DFT results

formation of [In(C4H5O4)(OH)(H2O)4]⁺ and H2O from [In(H2O)6]³⁺ and C4H4O4²⁻ in aqueous solution, ligand, in any protonation state: succinate / PBE0-D3(BJ)/SMD//B3LYP-D4 with no outer waters (remark: the same calculation in ωB97M-V/SMD missed its lab check; the method's mean absolute error on like measurements is 8.8 log units) / log K for binding at 25 °C: 20.4
aqueous equilibrium [HfF5(H2O)2]⁻ + F⁻ ⇌ [HfF6]²⁻ + 2 H2O / PBE0-D3(BJ)/SMD//B3LYP-D4 with no outer waters (remark: the same calculation in ωB97M-V/SMD missed its lab check; the method's mean absolute error on like measurements is 8.8 log units) / log K for binding at 25 °C: 21.1
[Cu(H2O)6]²⁺(aq) + CH4N2O(aq) ⇌ [Cu(CH4N2O)(H2O)5]²⁺(aq) + H2O, ligand, in any protonation state: urea / ωB97M-V/C-PCM//B3LYP-D4 with no outer waters (remark: the same calculation in ωB97M-V/SMD missed its lab check) / log K for binding at 25 °C: 3.8
reaction [Sn(H2O)5]²⁺ + C2H8N2 ⇌ [Sn(C2H8N2)(H2O)2]²⁺ + 3 H2O in aqueous solution, ligand, in any protonation state: ethylenediamine / r²SCAN-D4/SMD//B3LYP-D4 with no outer waters (remark: the same calculation in ωB97M-V/SMD missed its lab check; the method's mean absolute error on like measurements is 8.8 log units) / log K for binding at 25 °C: 14.9